DFT results

formula  space group  system  theory  result  measured
trigonal BaLaPd₂Sb₂  P3̄m1, #164  -  r2SCAN  energy of formation -1.17 eV/atom  -
B1 NdTe  -  -  r2SCAN+rVV10  energy of formation -1.69 eV/atom  formation enthalpy = -72 kcal/mol (298 K)
CdZnS2  P-4m2  Sb on S's site  r2SCAN, against HSE06's band edges  defect's acceptor level, above the valence-band top 1.53 eV; defect's deepest level, from the nearer band edge 1.01 eV  -
triclinic SrY₇Cr₈Te₈O₄₈  P1̄, #2  -  r2SCAN+U  bulk modulus 154 GPa  -